ordered Si0.5Ge0.5(001) surface [No. 12], hydrogen-terminated film, 20.1 Å thick by PBEsol => distance between the slab's top and bottom atomic planes, not counting H 19.80 Å, d_min (non-H atoms only) 2.353 Å
SnGe [Pmna], (100) surface, 4.3 Å film, hydrogen-capped by r2SCAN => distance between the slab's top and bottom atomic planes, not counting H 2.233 Å, d_min (non-H atoms only) 2.434 Å
diamond cubic Si(111) surface, hydrogen-terminated film, 9.5 Å thick by PBE => distance between the slab's top and bottom atomic planes, not counting H 7.047 Å, d_min (non-H atoms only) 2.361 Å
4H-Ge [P63/mmc], (10-10) surface, 6.9 Å film, hydrogen-capped by r2SCAN => distance between the slab's top and bottom atomic planes, not counting H 5.648 Å, d_min (non-H atoms only) 2.437 Å
4H-CSi(10-10) surface [No. 186], hydrogen-terminated film, 5.3 Å thick by PBEsol => distance between the slab's top and bottom atomic planes, not counting H 4.410 Å, d_min (non-H atoms only) 1.875 Å
alpha-Sn(110) surface, hydrogen-terminated film, 11.6 Å thick by PBEsol => distance between the slab's top and bottom atomic planes, not counting H 9.128 Å, d_min (non-H atoms only) 2.805 Å